[r2SCAN] oxygen interstitial (O_i) in the vicinity of the SiO2–4H-SiC(11-20) interface, depth 3.5 Å in amorphous SiO2 measured from interface 1, bonds to 1 O and 1 Si in the +1 charge state and to 2 Si in the -2 state (remark: one site in one model; a metastable level in HSE06; the defect moves or rebonds away from this site; not converged with the cell's size; its depth differs with its charge; the same calculation in HSE06 missed its lab check): trap energy ET − EV for the -1/-2 transition, with EV of 4H-SiC = 0.02 eV